DFT results

At the TPSS level, tetragonal ordered GaP₀.₈₇₅Sb₀.₁₂₅ [No. 121] (+0.8% biaxial strain in the (001) plane) shows an average electron effective mass of 0.15 m0. At the DFT-LDA level, monoclinic Br₂H₂Sn [No. 15] shows an average electron effective mass of 0.44 m0. According to r2SCAN+D3(BJ), C14H12Cl6Si2 [P-1] (at 0.5 GPa) (remark: doubtful) has an average electron effective mass of 2.36 m0. At the r2SCAN+D4 level, Cu3AgAl4O8 [R-3m] shows an average electron effective mass of 0.67 m0. According to HSE06 hybrid DFT, monoclinic ordered Sn₁.₅Si₁.₅N₄ [No. 5] has an average electron effective mass of 0.29 m0. At the GLLB-SC level, orthorhombic PbSSe₃Zn₃ [No. 25] (+1% uniaxial strain along [010]) shows an average electron effective mass of 0.30 m0. According to r2SCAN+D3(BJ), triclinic C₈H₇ClO₂Ru [No. 2] (+1% biaxial strain in the (001) plane) (remark: doubtful) has an average electron effective mass of 3.27 m0. At the HSE06 hybrid DFT level, monoclinic AsCaPRb₂Sr [No. 6] (+3% uniaxial strain along [100], other dimensions held) shows an average electron effective mass of 0.24 m0.